First-principles data

[LDA] Ga1 Ir2 Sc1 (space group Fm-3m): cell volume per atom = 14.5 Å³ per atom
[MS-PBEl] gallium vanadate (GaVO4) (space group I41/amd), pressurized to 6 GPa: cell volume per atom = 10.8 Å³ per atom